1. SiO2 (amorphous, F coverage 4.1 nm⁻²), etch step (*O)SiF3 + FNO(g) → *ONO + SiF4(g) (FNO breaking the last Si-O back bond; once the site has reacted with 1 HF), scission of the 1.61 Å bond at the Si with starting bonds Si-F 1.56, 1.57, 1.57 Å and Si-O 1.61 Å, in-plane cell area 1.45 nm²: transition-state theory on RPBE//r²SCAN+rVV10 (remark: r2SCAN+rVV10 missed its lab check on barriers; a lower path may exist; one patch of a glass that a learned potential made; one site of one small amorphous model; the surface is metastable, as it has a lower form) log10(r/s⁻¹) for barrier crossing per vacant site from the gas at 1 Torr and 25 °C -21.0, log10(r/s⁻¹) for barrier crossing per vacant site from the gas at 1 Torr and 250 °C -11.8, log10(r/s⁻¹) for barrier crossing per vacant site from the gas at 1 Torr and 600 °C -6.7
2. InGaZnO4 (amorphous, quench rate = 3 K/ps), Ga atom (neighbours O at 1.83, 1.90, 1.95 and 2.05 Å; H at 1.70 Å; nearest metal Zn at 2.90 Å; 1.7 Å from the defect) at interstitial H (charge -1; as H on metal; nearest metals Ga at 1.7 Å, Zn at 1.9 Å, Ga at 2.4 Å, Ga at 2.6 Å and Ga at 3.2 Å): r2SCAN meta-GGA (remark: such values missed their lab check; a learned potential made the glass; usually not the lowest form at this charge) nuclear quadrupole coupling constant C_Q of ⁷¹Ga 10.3 MHz, EFG tensor asymmetry 0.69